According to BEEF-vdW on rescaled rev-vdW-DF2 geometries, diffusion of subsurface H toward the Pd(111) surface (θ_H = 15.1 nm⁻² (9 atoms/cell), least-bound atom, IS: lowest minimum at depth 2.15–4.3 Å, FS: lowest subsurface minimum at depth ≤ 2.15 Å, rest of the adlayer still adsorbed) (remark: not checked against measurements) has an effective barrier for the overall process, ZPE not included of 0.11 eV. At the r²SCAN+rVV10 level, the etch step (*C)2CH2 → the surface without it + CH2(g) (CH2 leaving; once the site has reacted with 1 H2) on H-terminated diamond(111) with a single H on every uppermost C atom (0.88 nm² slab model) (remark: its k-points omit Γ, so the gap may be too wide) shows an E_HOMO (slab, before reaction, vs. vacuum) of -3.95 eV, a lowest unoccupied level of the slab relative to the vacuum level before reaction of -0.60 eV and a position of the slab's highest occupied electronic level after the step and loss of any gaseous product (vacuum level set to zero) of -3.26 eV.